Simulation summary

According to r²SCAN+rVV10, the reaction GeH3SiH3(g) + H* → SiH3* + GeH4(g) (exchange with a surface group; the molecule's Si atom gives one of its own H atoms to the leaving group, and takes the surface's) at a surface Ge atom on H-terminated Ge(001)-(2×1) (2.56 nm² cell) has a lower bound on ν_imag at the transition state of 314 cm⁻¹.

At the r²SCAN+rVV10 level, the etch step (*Ge)(*Si)(*SiH)Ge(OH) + H2O(g) + H2O(g) → (*Si)(*SiH)Ge(OH)2 + *GeH + H2O(g) (H2O breaking the Ge-Ge back bond, with a second H2O as the proton's relay) on dimerized Si0.5Ge0.5(100)-(2×1) with all dimer atoms singly capped by hydrogen (at the Ge that starts bonded to O at 1.81, Si at 2.40, Si at 2.47 and Ge at 2.45 Å, whose 2.45 Å bond breaks, 1.22 nm² cell) (remark: one random arrangement of the alloy) shows a lower bound on the magnitude of the TS imaginary frequency of 976 cm⁻¹.